Formula; Symmetry; Functional; Result
Mg2LiAtO6; R3; r2SCAN shifted to the HSE06 gap; "refractive index at 589 nm (across c) 2.05; refractive index at 589 nm (along c) 2.04"
Al3O3N; R-3m; r2SCAN shifted to the HSE06 gap; "refractive index at 589 nm (across c) 1.81; refractive index at 589 nm (along c) 1.82"
Ca3GeTe4; Pmn2_1; r2SCAN+rVV10 shifted to the HSE06 gap; "refractive index at 589 nm (along a) 3.26; refractive index at 589 nm (along b) 3.64; refractive index at 589 nm (along c) 3.63"
PuIn2LiBr6; R-3; r2SCAN+rVV10 shifted to the HSE06 gap; "refractive index at 589 nm (across c) 2.03; refractive index at 589 nm (along c) 1.97"
SnF3; P4_2/mcm; r2SCAN shifted to the HSE06 gap; "refractive index at 589 nm (across c) 1.73; refractive index at 589 nm (along c) 1.72"
NpO2Br2; I4/mmm; r2SCAN+rVV10 shifted to the HSE06 gap; "refractive index at 589 nm (across c) 2.46; refractive index at 589 nm (along c) 3.58"
ZnN2H4Te; P21; r2SCAN+rVV10 shifted to the HSE06 gap; "refractive index at 589 nm (perpendicular to the ab plane) 2.08; refractive index at 589 nm (along b) 2.30; refractive index at 589 nm (along a) 2.38"
Cs2S3; Cmc21; r2SCAN+rVV10 shifted to the HSE06 gap; "refractive index at 589 nm (along a) 2.24; refractive index at 589 nm (along b) 1.93; refractive index at 589 nm (along c) 2.02"
Na4Sc3AlO8; R-3m; r2SCAN shifted to the HSE06 gap; "refractive index at 589 nm (across c) 1.87; refractive index at 589 nm (along c) 1.77"
TcVNaS3; P-1; r2SCAN shifted to the HSE06 gap; "refractive index at 589 nm (at 16° from c) 2.75; refractive index at 589 nm (at 40° from a) 2.95; refractive index at 589 nm (at 52° from a) 2.95"
RePbO4Cl; Pmn2_1; r2SCAN shifted to the HSE06 gap; "refractive index at 589 nm (along a) 2.21; refractive index at 589 nm (along b) 2.21; refractive index at 589 nm (along c) 2.16"
C12H15ClN2O5; P-1; r2SCAN+rVV10 shifted to the HSE06 gap; "refractive index at 589 nm (at 33° from a) 1.50; refractive index at 589 nm (at 45° from c) 1.85; refractive index at 589 nm (at 43° from b) 2.04"